Simulation summary

| Formula | Case | Theory | Remark | Result |
|---|---|---|---|---|
| amorphous Zn2SiO4 | reaction Zn-O + CH3OH → Zn-OCH3 + H-O of one molecule with one Zn-O bond, at one 1.94 Å bond picked for a low transition state, with the attacked Zn bonded to 4 O, and the leaving O to 1 Si and 2 Zn at angles of 91° and 164° to the bond | transition-state theory on r2SCAN+rVV10 | not checked against measurements; a learned potential made the glass; other bonds change too; may be several orders of magnitude too high; the search is unsure in glasses with a metal; rough, as the saddle's unstable mode wasn't resolved; the attacked bond doesn't fully break; counted from a lower form of the glass; no tunnelling or back reaction | base-10 logarithm of the per-bond reaction rate in s⁻¹ under equilibrium with the gas phase (p = 1 bar, T = 25 °C) 5.4 |
| N_2O≡Si• dangling bond with added Br, near the Si4O5N2/Si(001) interface | z = 1.9 Å into amorphous Si4O5N2, with z = 0 at interface 1 | r²SCAN | one site in one model; shallow levels aren't counted; a lower structure may be missing | stable defect charge state q from VBM to CBM of Si 0.00 e |